Task: estimate the r²SCAN result for Ga2O7Si2 in P-1, no. 2 (treated as non-magnetic).
Answer: E_f -2.56 eV/atom

Task: estimate the r²SCAN result for Heusler Fe2SiV.
Answer: E_f -0.36 eV/atom